Computed values

Compound	Space group	System	Theory	Remark	Result
Ga1 N1	-	Mg substitutional on Ga paired with a Li substitutional on Ga (Mg<sub>Ga</sub>–Li<sub>Ga</sub>), charge -1, spin 1, about Cs symmetry, nucleus: Ga with 4 N at 1.92 to 1.96 Å, 5.13 Å from the atom with the most spin	PBEsol on HSE06 geometries	-	C<sub>Q</sub>(⁶⁹Ga) 8.40 MHz; net spin within the atom's Voronoi cell 0.001 electrons
beta-Ga<sub>2</sub>O<sub>3</sub>	C2/m, no. 12	Li substitutional on Ga paired with an In substitutional on Ga (Li<sub>Ga</sub>–In<sub>Ga</sub>), charge -1, spin 1/2, on the Ga site with 4 O at a mean 1.84 Å and the Ga site with 6 O at a mean 2.00 Å, about C1 symmetry, nucleus: Ga with 4 O at 1.78 to 1.88 Å, 3.23 Å from the atom with the most spin	HSE06	the sign means little, as η is near 1	C<sub>Q</sub>(⁶⁹Ga) 23.6 MHz; η<sub>Q</sub> 0.90